Calculated properties

Compound, Space group, Functional, Theoretical energy band gap [eV]
SrZnIn2Sn, #107, SCAN, 0.00